{"formula": "zinc selenide", "sg": "F-43m", "case": "I on Se's site at the intrinsic stacking fault on (111), charge +1", "xc": "DFT (r2SCAN)", "Bader charge of I (on the site nearest the fault plane) [e]": -0.45, "distance from I to its nearest atom (on the site nearest the fault plane) [Å]": 2.79, "Bader charge of I (far from the fault) [e]": -0.44, "distance from I to its nearest atom (far from the fault) [Å]": 2.785}
{"formula": "Si(100)-p(2×2) (clean, buckled dimers)", "case": "I atom (bonded to Si of the surface; one of 2 alike) of reacted SiI4 (split into I2Si (on Si) and 2 × I (on Si)), coverage 0.85 per nm²", "xc": "r²SCAN on r²SCAN+rVV10 geometries", "remark": "other products may be lower", "Bader charge of I (ground state) [e]": -0.53, "Bader charge of I (with the core hole, counting its charge) [e]": 0.07, "adsorbate's gain of Bader electrons with the core hole (which overstates the charge transfer)": 0.29, "range of the initial-state I 3d5/2 shifts over the like atoms (highest less lowest) [eV]": 0.22}
{"formula": "β-Si3N4(0001) with 6.0 NH2 and 6.0 NH per nm²", "case": "I atom (in H7HfIN3Si; bonded to Si) of the adsorbed product of the step Hf-N-H* + SiH2I2 → Hf-N-SiH2I* + HI (earlier: HfCl4 binds at N-H and loses Cl as HCl, then NH3 replaces the grafted group's Cl with NH2, releasing HCl (three times)), coverage 0.67 per nm²", "xc": "r²SCAN on r²SCAN+rVV10 geometries", "remark": "the product may have lower forms", "Bader charge of I (ground state) [e]": -0.64, "Bader charge of I (with the core hole, counting its charge) [e]": 0.08, "adsorbate's gain of Bader electrons with the core hole (which overstates the charge transfer)": 0.12}
{"formula": "pristine surface of amorphous InGaZnO4", "case": "I atom (bonded to Si, and to In of the surface) of intact adsorbed SiH2I2, coverage 0.86 per nm²", "xc": "r²SCAN on r²SCAN+rVV10 geometries", "remark": "one small patch, and a learned potential made the glass; at best metastable, as a reacted form is lower", "Bader charge of I (ground state) [e]": -0.46, "Bader charge of I (with the core hole, counting its charge) [e]": 0.11, "adsorbate's gain of Bader electrons with the core hole (which overstates the charge transfer)": 0.28}
{"formula": "clean (0001)-oriented α-Al2O3 surface", "case": "I atom (in I3Si; bonded to Si) of reacted SiI4 (split into I3Si (on Al and O) and I (on Al)), coverage 0.73 per nm²", "xc": "r²SCAN on r²SCAN+rVV10 geometries", "remark": "other products may be lower", "Bader charge of I (ground state) [e]": -0.50, "Bader charge of I (with the core hole, counting its charge) [e]": 0.14, "adsorbate's gain of Bader electrons with the core hole (which overstates the charge transfer)": 0.16}
{"formula": "bare Ru(0001) surface", "case": "I atom (bonded to 3 Ru of the surface) of reacted TiI4 (split into I3Ti (on Ru) and I (on Ru)), coverage 0.99 per nm²", "xc": "r²SCAN on r²SCAN+rVV10 geometries", "remark": "other products may be lower", "Bader charge of I (ground state) [e]": -0.25, "Bader charge of I (with the core hole, counting its charge) [e]": 0.03, "adsorbate's gain of Bader electrons with the core hole (which overstates the charge transfer)": 0.81}
{"formula": "rhodium", "sg": "Fm-3m", "case": "I trapped at a vacancy, I next to 12 Rh", "xc": "DFT (r2SCAN)", "Bader charge of I [e]": 0.25, "Bader volume of I [Å³]": 17.0}
{"formula": "pristine RuAl(110)", "case": "I atom (bonded to Ti, and to 2 Ru of the surface; one of 3 alike) of intact adsorbed TiI4, coverage 1.00 per nm²", "xc": "r²SCAN on r²SCAN+rVV10 geometries", "remark": "partly dissociated, with a bond stretched by over 18%; at best metastable, as a reacted form is lower", "Bader charge of I (ground state) [e]": -0.38, "Bader charge of I (with the core hole, counting its charge) [e]": -0.04, "adsorbate's gain of Bader electrons with the core hole (which overstates the charge transfer)": 0.80, "range of the initial-state I 3d5/2 shifts over the like atoms (highest less lowest) [eV]": 0.12}